{"compound": "AlB5N4As2", "space_group": "P3m1", "method": "GFN1-xTB (tight binding)", "volume [Å³ per atom]": 11.0}